First-principles data

TPSS run on Ca1 Fe2 Si2 [I4/mmm, No. 139], +2% uniaxial strain along [100] finished: DOS within ~0.2 eV of E_F = 0.726 states/eV per atom, degree of spin polarisation around E_F = -37.89 %, maximum site-projected spin moment = 1.645 μ_B
DFT (LDA) run on Ca2ZnCd3Ga2Al2 [C2] finished: DOS within ~0.2 eV of E_F = 0.345 states/eV per atom
HISS+SOC run on ordered Ta₃Te₁.₅S₀.₅ [Amm2, No. 38], -3% uniaxial strain along [010] finished: DOS within ~0.2 eV of E_F = 0.425 states/eV per atom
r2SCAN+rVV10 run on TiWIr6 [P4/mmm] finished: DOS within ~0.2 eV of E_F = 0.322 states/eV per atom
TPSS run on Ni3In [Pm-3m] finished: DOS within ~0.2 eV of E_F = 0.889 states/eV per atom, avg. Fermi velocity v_F = 2.555 10⁵ m/s, degree of spin polarisation around E_F = -57.11 %, maximum site-projected spin moment = 0.268 μ_B
DFT-HSE06 run on LaCuO3 [R-3c], -2.4% uniaxial strain along [0001] finished: DOS within ~0.2 eV of E_F = 0.192 states/eV per atom
DFT-PBEsol run on Hf1 Zr2 [P6/mmm, No. 191] finished: DOS within ~0.2 eV of E_F = 0.781 states/eV per atom, avg. Fermi velocity v_F = 3.755 10⁵ m/s
WC run on InAu2Sb [Pm], +1.5% uniaxial strain along [010] finished: DOS within ~0.2 eV of E_F = 0.404 states/eV per atom, avg. Fermi velocity v_F = 9.029 10⁵ m/s
BEEF-vdW run on Ge3 S2 Se4 [P-3m1, No. 164] finished: DOS within ~0.2 eV of E_F = 0.220 states/eV per atom
DFT-r2SCAN run on cubic BaMoO₃, +2.4% biaxial strain in the (001) plane finished: DOS within ~0.2 eV of E_F = 0.409 states/eV per atom, half-trace of the in-plane stress tensor (compression negative) = 7.626 GPa
HSE12 run on In1 Ni2 Zn1 [P6₃/mmc, No. 194] finished: DOS within ~0.2 eV of E_F = 0.348 states/eV per atom
DFT (LDA) run on Ni6 Sb1 Ta1 [Cmmm, No. 65], on the lattice of Ni6BiSb finished: DOS within ~0.2 eV of E_F = 0.594 states/eV per atom
DFT-PBEsol run on Ag3 Sn1 [P6₃/mmc, No. 194] finished: DOS within ~0.2 eV of E_F = 0.267 states/eV per atom
WC run on Zr2N [P42/mnm] finished: DOS within ~0.2 eV of E_F = 0.506 states/eV per atom
mBEEF run on Ir1 V3 Zr2 [R-3m, No. 166] finished: DOS within ~0.2 eV of E_F = 0.638 states/eV per atom
HSEsol run on omega-Zr [P6/mmm, No. 191] finished: DOS within ~0.2 eV of E_F = 0.675 states/eV per atom, avg. Fermi velocity v_F = 3.689 10⁵ m/s